Computed values

Compound	System	Theory	Remark	Result
SiHCl3* → SiCl3* + H*, Ni/Si-terminated NiSi(111), 0.6 iPr-dad nm⁻² precoverage	1.54 nm² cell, iPr-dad: 1,4-diisopropyl-1,4-diazabutadiene	harmonic transition-state theory on optB88-vdW//rev-vdW-DF2	the same calculation in rev-vdW-DF2 missed its lab check on clean surfaces' barriers; may be too fast, as any rise to the separated fragments isn't counted	log10 of the rate constant of the forward reaction in s⁻¹ at 200 °C 8.7; log10 of the rate constant of the forward reaction in s⁻¹ at 300 °C 9.2; log10 of the rate constant of the forward reaction in s⁻¹ at 400 °C 9.6; common logarithm of the reaction probability per surface collision from the gas phase at 300 °C, layer blocking not included -1.3
loss of one H atom from adsorbed NH3 to the Mo(110) surface, leaving NH2* and H*, at a PF3 precoverage of 3.6 per nm²	in-plane cell area 1.12 nm²	harmonic transition-state theory on rev-vdW-DF2	this method missed its lab check on clean surfaces' barriers	log10 of the rate constant of the forward reaction in s⁻¹ at 200 °C 5.2; log10 of the rate constant of the forward reaction in s⁻¹ at 300 °C 6.5; log10 of the rate constant of the forward reaction in s⁻¹ at 400 °C 7.4; log10 of the backward rate constant in site⁻¹ s⁻¹ at 300 °C and unit coverages 0.3
AlHF(ads) → AlF(ads) + H(ads) on RuAl(110) with mixed Al/Ru termination	-	harmonic transition-state theory on r²SCAN+rVV10//rev-vdW-DF2	the same calculation in rev-vdW-DF2 missed its lab check on barriers; the slab's lower magnetic state isn't used	log10 of the rate constant of the forward reaction in s⁻¹ at 200 °C 12.2; log10 of the rate constant of the forward reaction in s⁻¹ at 300 °C 12.4; log10 of the rate constant of the forward reaction in s⁻¹ at 400 °C 12.5
Ir(cyclo-CCHCHCHCH)* → Ir* + cyclo-CCHCHCHCH* on Ir(111)	-	harmonic transition-state theory on optB88-vdW//rev-vdW-DF2	the same calculation in rev-vdW-DF2 missed its lab check on barriers; an adsorbate's ring lies on the surface, and has nearly left its metal	log10 of the rate constant of the forward reaction in s⁻¹ at 200 °C 3.9; log10 of the rate constant of the forward reaction in s⁻¹ at 300 °C 5.5; log10 of the rate constant of the forward reaction in s⁻¹ at 400 °C 6.7
the reaction ZrCl4* + AlH3* → AlH3Cl* + ZrCl3* on Al-terminated D023-ZrAl3(110)	-	harmonic transition-state theory on RPBE//rev-vdW-DF2	-	log10 of the site-normalized forward rate constant in s⁻¹ at unit coverages, 200 °C -0.7; log10 of the site-normalized forward rate constant in s⁻¹ at unit coverages, 300 °C 1.7; log10 of the site-normalized forward rate constant in s⁻¹ at unit coverages, 400 °C 3.4; log10 of the backward rate constant in site⁻¹ s⁻¹ at 300 °C and unit coverages 7.6
loss of SiI from cyclo[C(CH2CH3)(SiI)CHCHCHCH](a) to give EtCp(a) + SiI(a) on CoSi2 (Co/Si-terminated (110) surface)	-	harmonic transition-state theory on r²SCAN+rVV10//rev-vdW-DF2	the same calculation in rev-vdW-DF2 missed its lab check on barriers; the barrier may be too low, as DFT didn't follow the whole path	log10 of the rate constant of the forward reaction in s⁻¹ at 200 °C 4.8; log10 of the rate constant of the forward reaction in s⁻¹ at 300 °C 6.3; log10 of the rate constant of the forward reaction in s⁻¹ at 400 °C 7.4; log10 of the backward rate constant in site⁻¹ s⁻¹ at 300 °C and unit coverages 0.1
decomposition of adsorbed Ru(acac)(CO)2 to adsorbed Ru(CO)2 and adsorbed acetylacetonate on the (10-15) surface of ruthenium	acac: acetylacetonate	harmonic transition-state theory on RPBE//rev-vdW-DF2	the barrier may be too low, as DFT didn't follow the whole path	log10 of the rate constant of the forward reaction in s⁻¹ at 200 °C 10.6; log10 of the rate constant of the forward reaction in s⁻¹ at 300 °C 11.0; log10 of the rate constant of the forward reaction in s⁻¹ at 400 °C 11.3; log10 of the backward rate constant in site⁻¹ s⁻¹ at 300 °C and unit coverages 5.4
the reaction Hf(NH3)I* → HfI* + NH3* on Hf/N-terminated HfN(100)	-	harmonic transition-state theory on r²SCAN+rVV10//rev-vdW-DF2	the same calculation in rev-vdW-DF2 missed its lab check on barriers; the saddle is mainly another motion than the bond's breaking	log10 of the rate constant of the forward reaction in s⁻¹ at 200 °C 3.1; log10 of the rate constant of the forward reaction in s⁻¹ at 300 °C 4.6; log10 of the rate constant of the forward reaction in s⁻¹ at 400 °C 5.7; log10 of the backward rate constant in site⁻¹ s⁻¹ at 300 °C and unit coverages 6.0